First-principles data

- tetragonal Rb2SnBr2Cl4 (I4/mmm): hybrid DFT (HSE06) electron effective mass 0.49 m₀
- tetragonal Mn2CoNi5 (P4/mmm), neutral vacant Mn site (next to 4 Co and 8 Ni), 32-atom supercell, referenced to the pure elements: SevenNet-0 (machine-learned potential) formation energy E_f 1.56 eV